First-principles data

According to ωB97M-V//ωB97X-D3(BJ), gaseous SiPhF2⁺ (cation of: difluoro(phenyl)silicon) has a ground-state spin multiplicity (2S + 1) of 1.
According to ωB97M-V//ωB97X-D3(BJ), gaseous HfCp(NMe2)2⁻ (anion of: (cyclopentadienyl)bis(dimethylamido)hafnium) (remark: more diffuse functions might bind the anion more; the ion is at best metastable) has a ground-state spin multiplicity (2S + 1) of 1.
According to ωB97M-V//ωB97X-D3(BJ), gaseous Ir(EtCp)2 (name: bis(ethylcyclopentadienyl)iridium) has a ground-state spin multiplicity (2S + 1) of 2.
According to ωB97M-V//ωB97X-D3(BJ), gaseous IrCl(CO)3 (name: tricarbonylchloroiridium) has a ground-state spin multiplicity (2S + 1) of 1.
According to ωB97M-V//ωB97X-D3(BJ), gaseous ReS2⁻ (anion of: rhenium disulfide) has a ground-state spin multiplicity (2S + 1) of 3.
At the ωB97M-V//PBE0-D3(BJ) level, gaseous AuMe3(py) (py: pyridine) shows a ground-state multiplicity of 1.
At the ωB97M-V//ωB97X-D3(BJ) level, gaseous HfEtCl⁻ (anion of: chloro(ethyl)hafnium) shows a ground-state spin multiplicity (2S + 1) of 2.
At the ωB97M-V//ωB97X-D3(BJ) level, gaseous HfCl2Br⁺ (cation of: bromodichlorohafnium) shows a ground-state spin multiplicity (2S + 1) of 1.
According to ωB97M-V//ωB97X-D3(BJ), gaseous ReO2H⁺ (cation of: hydridodioxorhenium) has a ground-state spin multiplicity (2S + 1) of 2.
At the ωB97M-V//ωB97X-D3(BJ) level, gaseous WOF (name: fluorooxotungsten) shows a ground-state spin multiplicity (2S + 1) of 4.
At the ωB97M-V//ωB97X-D3(BJ) level, gaseous CrBr3 (name: chromium tribromide) shows a ground-state spin multiplicity (2S + 1) of 4.
At the ωB97M-V//PBE0-D3(BJ) level, gaseous Ni(iPrCp)2 shows a ground-state multiplicity of 3.
At the ωB97M-V//ωB97X-D3(BJ) level, gaseous Nb((CH3)3CN)(CH3NCH2)(N(CH3)2)2 shows a spin multiplicity of the ground state of 2.
According to ωB97M-V//ωB97X-D3(BJ), gaseous Nb(SH)2 (name: bis(sulfanyl)niobium) has a ground-state spin multiplicity (2S + 1) of 4.
At the ωB97M-V//ωB97X-D3(BJ) level, gaseous IrCl3(NH2)⁺ (cation of: amidotrichloroiridium) shows a ground-state spin multiplicity (2S + 1) of 1.
At the ωB97M-V//ωB97X-D3(BJ) level, gaseous PdS (name: palladium monosulfide) shows a ground-state spin multiplicity (2S + 1) of 3.
According to ωB97M-V//ωB97X-D3(BJ), gaseous TaEtCl2⁺ (rearranged, cation of: dichloro(ethyl)tantalum) has a ground-state spin multiplicity (2S + 1) of 2.
At the ωB97M-V//ωB97X-D3(BJ) level, gaseous CH2NH2⁻ (anion of: aminomethyl radical) (remark: the ion is at best metastable) shows a ground-state spin multiplicity (2S + 1) of 1.
At the ωB97M-V//ωB97X-D3(BJ) level, gaseous RuH(CO)⁻ (anion of: carbonylhydridoruthenium) (remark: a ground state's spin is unsure) shows a ground-state spin multiplicity (2S + 1) of 3.
At the ωB97M-V//ωB97X-D3(BJ) level, gaseous PdCl⁻ (anion of: palladium monochloride) shows a ground-state spin multiplicity (2S + 1) of 1.
At the ωB97M-V//PBE0-D3(BJ) level, gaseous Ru(nacnac)2 (nacnac: N,N'-dimethyl-2,4-pentanediiminato) (remark: a ground state's spin is unsure) shows a ground-state multiplicity of 1.
At the ωB97M-V//ωB97X-D3(BJ) level, gaseous MoCpBr⁻ (anion of: bromo(cyclopentadienyl)molybdenum) shows a ground-state spin multiplicity (2S + 1) of 2.
At the ωB97M-V//ωB97X-D3(BJ) level, gaseous MoCl3(PMe3)⁺ (cation of: trichloro(trimethylphosphine)molybdenum) shows a ground-state spin multiplicity (2S + 1) of 3.
According to ωB97M-V//PBE0-D3(BJ), gaseous Ag(acac) (acac: acetylacetonato) has a ground-state multiplicity of 1.
At the ωB97M-V//ωB97X-D3(BJ) level, gaseous Ru(CO)3(py)⁺ (cation of: tricarbonyl(pyridine)ruthenium) shows a ground-state spin multiplicity (2S + 1) of 2.
At the ωB97M-V//ωB97X-D3(BJ) level, gaseous SF⁺ (cation of: sulfur monofluoride) shows a ground-state spin multiplicity (2S + 1) of 3.
According to ωB97M-V//ωB97X-D3(BJ), gaseous PtBr(CO)2⁻ (anion of: bromodicarbonylplatinum) has a ground-state spin multiplicity (2S + 1) of 1.
According to ωB97M-V//ωB97X-D3(BJ), gaseous TaCl3(NEtMe)⁺ (cation of: trichloro(ethylmethylamido)tantalum) has a ground-state spin multiplicity (2S + 1) of 1.
According to ωB97M-V//ωB97X-D3(BJ), gaseous ZrF2(OH)⁻ (anion of: difluoro(hydroxo)zirconium) has a ground-state spin multiplicity (2S + 1) of 1.
According to ωB97M-V//ωB97X-D3(BJ), gaseous Ir(C2H4)(CO)⁻ (anion of: carbonyl(ethylene)iridium) has a ground-state spin multiplicity (2S + 1) of 1.
At the ωB97M-V//ωB97X-D3(BJ) level, gaseous MnMe(CO)4⁻ (anion of: tetracarbonyl(methyl)manganese) shows a ground-state spin multiplicity (2S + 1) of 2.
At the ωB97M-V//PBE0-D3(BJ) level, gaseous InH shows a ground-state multiplicity of 1.